DFT results

| formula | space group | system | method | remark | result |
|---|---|---|---|---|---|
| bare W(110) versus amorphous Si3N4 with 4.3 NH2 and 4.3 NH per nm² | - | initial uptake of HfCl4 after the inhibitor trichloro(propyl)silane (100 Pa; a full layer wherever it stays), precursor at 10 Pa | transition-state theory on optB88-vdW//r2SCAN+rVV10 (no better than guessing on published processes) | r2SCAN+rVV10 missed its lab check on sticking probabilities; first steps on ideal surfaces, not a film's selectivity; one patch of a glass that a learned potential made; the slab has a lower form; this approach missed its lab check on selectivity; uptake on Si3N4 may be too high; uptake on W(110) is rough | log10 of the uptake rate on W(110) over that on Si3N4 (150 °C) 21.8; log10 of the uptake rate on W(110) over that on Si3N4 (250 °C) 18.4 |
| gas-phase reaction Rh(C5Me5)(CO)2 → Rh(CO)2 + C5Me5 | - | - | a collision-limit estimate on r2SCAN-D4//PBE0-D3(BJ) | not checked against measurements | log10 of an upper bound on the high-pressure rate constant in s⁻¹ (200 °C) -17.2; log10 of an upper bound on the high-pressure rate constant in s⁻¹ (300 °C) -10.5; log10 of an upper bound on the high-pressure rate constant in s⁻¹ (400 °C) -5.8 |
| reaction Rh(cod)Cp(g) + 1/4 CH3OH(g) → Rh(s) + cod(g) + CpH(g) + 1/4 CO(g) | - | cod: 1,5-cyclooctadiene | ωB97M(2) with measured sublimation enthalpies | the same calculation in ωB97M-V missed its lab check | reaction enthalpy at 298 K 0.83 eV |
| gas-phase dissociation TeMe(NHMe)⁺ → Te(NHMe) + CH3⁺ | - | - | ωB97M-V//ωB97X-D3(BJ) | not checked against measurements | dissociation energy at 0 K 4.51 eV |
| La$_2$Zn$_{17}$ | R-3m | structure optimized with r2SCAN | PBEsol + Boltzmann transport with a constant mean free path | the same calculation in r2SCAN missed its lab check | apparent carrier density from the size of the mean Hall coefficient at 295 K 1.74 ×10²² cm⁻³; Hall mobility at 295 K per nm of mean free path 1.66 cm²/(V s) |
| MoOBr2 adsorbed on Mo(321) | - | - | rev-vdW-DF2 | this method missed its lab check on binding energies; a pose with a barely broken bond is lower; some starts fell apart, so it may be short-lived | harmonic free energy of adsorption at 10 Pa (200 °C) -4.95 eV; harmonic free energy of adsorption at 10 Pa (300 °C) -4.64 eV; harmonic free energy of adsorption at 10 Pa (400 °C) -4.34 eV |
| polar orthorhombic (Pca21) HfO2 with Ga on 12.5% of the cation sites and Nb on 12.5% of the cation sites | - | stress-free, one quasi-random Hf24Ga4Nb4O64 cell, single domain, axis 1 the long one and 3 along the polarization as counted from fluorite | r2SCAN | not checked against measurements; functionals disagree widely | piezoelectric constant d33,f of a clamped film (along c) -8.35 pm/V |
| W(110) + 3.5 Br nm⁻² (terrace) | - | etch step *WBr2 + *Br → WBr3(g) (the W is an adatom, and takes Br from the terrace), 1.13 nm² slab cell | rev-vdW-DF2//r2SCAN+rVV10 | not checked against measurements | reaction energy (to the adsorbed products, before desorption) 0.84 eV |
| wurtzite-type GaN with iron substituted on 8.33% of the cation sites | - | fully relaxed Ga$_{44}$Fe$_4$N$_{48}$ supercell, one special quasi-random structure | r2SCAN | not checked against measurements | electromechanical coupling kt² 1.3 % |
| the aqueous cleavage of the Si-O bond of Si(OSiH3)2(CH3)-OSiH3 (a cluster model of a low-k organosilicate) by acid hydrolysis with H3O⁺ | - | 3 further explicit waters, etchant at 1 mol/L, associative path | ωB97M-V/C-PCM//B3LYP-D4 | this method missed its lab check; probably too high, as the hydronium must stay beside the bond | Gibbs energy barrier at 25 °C (largest rise from the reactants or any minimum reached first) 99.9 kJ/mol; log10 of the Eyring rate per bond in s⁻¹ (25 °C, 1 mol/L of etchant) -4.7 |
| non-crystalline Ga-Zn oxide of metal composition Ga:Zn = 1:5 | - | O atom (neighbours Ga at 1.82 Å (which has 3 O), Zn at 1.91 Å (4 O), Zn at 1.92 Å (4 O); 2.76 Å from the defect) at an O vacancy (charge +1; the missing O was bonded to 2 Ga and 1 Zn; nearest metals Ga at 1.8 Å, Ga at 2.0 Å, Zn at 2.6 Å, Zn at 3.0 Å and Zn at 3.4 Å) | r2SCAN | a learned potential made the glass; this form is never the stable one in HSE06 | net s spin on the atom (in its PAW sphere) 0.007 electrons; net p spin on the atom (in its PAW sphere) 0.071 electrons |
| low quartz (silicon(IV) oxide) | - | boron at the silicon position paired with phosphorus at the silicon position, charge -1, spin 1/2, about C1 symmetry, nucleus: P with 4 O at 1.60 to 1.75 Å, part of the defect and with the most spin | HSE06 | this charge is never the stable one | net spin on the atom (in its Voronoi cell) 0.512 electrons; net s spin on the atom (in its PAW sphere) 0.139 electrons; net p spin on the atom (in its PAW sphere) 0.167 electrons; net d spin on the atom (in its PAW sphere) 0.044 electrons |
| AsBr₂ + Br channel of gas-phase AsBr₃ dissociation | - | - | r2SCAN-D4//ωB97X-D3(BJ) | not checked against measurements | bond dissociation energy at 0 K 2.59 eV |
| surface reaction Si$_3$H$_8$(a) → SiH$_3$SiH$_2$SiH$_2$(a) + H(a) on the Si termination of hexagonal MoSi$_2$(10-11) | - | - | harmonic transition-state theory on RPBE//rev-vdW-DF2 | the saddle has no imaginary mode on a rigid slab; the saddle is mainly another motion than the bond's breaking | log10 of the reaction probability per collision from the gas (300 °C) -10.7 |
| Ru | Fm-3m | interstitial C at the coherent twin boundary on (111) | RPBE on r2SCAN geometries | not checked against measurements | segregation energy (on the lowest site in the fault, negative if bound) 0.794 eV; segregation energy (on the lowest site near the fault, negative if bound) 0.057 eV |
| SiH$_3$Br(a) → SiH$_2$Br(a) + H(a) on the Si-terminated (111) face of TiSi$_2$, Strukturbericht C54 | - | - | r2SCAN+rVV10//rev-vdW-DF2 | the same calculation in rev-vdW-DF2 missed its lab check; a pose with a barely broken bond is lower; the saddle is mainly another motion than the bond's breaking | activation barrier from the adsorbed reactant 0.05 eV |
| SnO2 (P42/mnm) with F on 3.12% of the O sites (1.7×10²¹ cm⁻³) | - | periodic array of neutral dopants, at the undoped r2SCAN lattice, no spin-orbit coupling | TASK on r2SCAN geometries | the same calculation in HSE06 missed its lab check | Fermi level above the valence band edge 4.043 eV; rise of the absorption edge 1.627 eV; optical effective mass of the electrons 0.461 m_e; unscreened plasma energy 2.27 eV |
| indium gallium zinc oxide | P2/m | aluminum at the gallium position paired with hafnium at the indium position, Ga and Zn ordered in rows, charge +1, on the In site with 6 O at 2.17 to 2.23 Å, atom: Al with 5 O at 1.81 to 2.00 Å, part of the defect | HSE06 ΔSCF on r2SCAN geometries | such values missed their lab check, which had only other elements | core-level Al 2p binding-energy shift (relative to Al on Ga's site at charge 0) 0.40 eV |
| a-Al$_2$O$_3$ with a surface OH coverage of 7.2 per nm² | - | tricarbonyl(1,3-cyclohexadiene)ruthenium adsorbed, in-plane cell area 1.11 nm² | optB88-vdW//r2SCAN+rVV10 | not checked against measurements; one patch of a glass that a learned potential made; the slab has a lower form | molecular adsorption energy (negative if bound) -1.08 eV |
| CHClI + Cl⁺ + 2e⁻ channel in the electron ionization of gas-phase CHCl$_2$I | - | - | B2GP-PLYP-D3(BJ)//ωB97X-D3(BJ) | this method's mean absolute error is over its lab check's limit | thermochemical threshold energy at 0 K 15.95 eV |
| thermal ALD of WSi2 on Si-terminated tetragonal WSi2(112) from WCl5, then SiH3Cl | - | doses: 10 Pa for 2 s then 100 Pa for 10 s, with 5 s purges | a mean-field microkinetic model on optB88-vdW//rev-vdW-DF2 (worse than guessing on published processes) | this model missed its lab check; some by-products' volatility is assumed; saturation is unsure, as dense layers rebuild the surface; self-limited growth; the amount may depend on the film's assumed reach; the cycles swing, perhaps falsely, and their mean is taken | net Si growth per cycle (300 °C) 4.6 atoms/nm²; net W growth per cycle (300 °C) 2.3 atoms/nm² |
| Al$_2$Sc | Fd-3m | randomly distributed Sc vacancies, 18% of Sc sites, equivalent to 5.9 per 100 total lattice sites, no thermal vibrations, isotropic average | LDA + Kubo-Greenwood on PBEsol geometries | not checked against measurements | residual resistivity 94.7 μΩ cm; residual resistivity per defect concentration 16 μΩ cm per % of sites |
| single S atom adsorbed on a suspended 2H-WSe$_2$ monolayer | - | - | rev-vdW-DF2 | the same atoms are lower as another defect; not checked against measurements | binding energy of the free neutral atom to the sheet (positive if bound) 1.74 eV |
| a-InGaZnO (In:Ga:Zn = 4:2:3) | - | In atom (bonded to 6 O; 2.77 Å from the defect) at interstitial H (charge -1; as H on metal; nearest metals Ga at 1.8 Å, In at 1.8 Å, Zn at 2.5 Å, In at 2.8 Å and Ga at 2.8 Å) | r2SCAN | such values missed their lab check, which had only other elements; a learned potential made the glass; usually not the lowest form at this charge; the sign means little, as η is near 1 | quadrupole coupling C_Q of ¹¹⁵In 128 MHz; field-gradient asymmetry η 0.93 |